DFT results

Compound, Symmetry, Case, Theory, Remark, Result
FrHO, Cmc21, "S substituting for O, 8.33% S", r2SCAN+D3(BJ), -, computed maximum gap around the Fermi energy 2.702 eV; computed energy of the lowest unoccupied state relative to the highest occupied state 2.702 eV
SrCaZn2Si2, P-3m1, -, PET-OMat-S (machine-learned potential), -, "elastic tensor component C44 35.70 GPa; Poisson's ratio (Hill) 0.194; longitudinal wave velocity of the polycrystalline aggregate 5.204 km s⁻¹; speed of sound (shear waves, polycrystal) 3.208 km s⁻¹; θD from elastic constants 371.5 K"
Mg2GeSi2O8, "C2/m, #12", -, DFT (PBEsol), -, volume 11 Å³/atom
MnFe2Co9, P4/mmm, -, r2SCAN+rVV10, doubtful: it includes the strain energy of another functional's geometry, E_f 0.0 eV/atom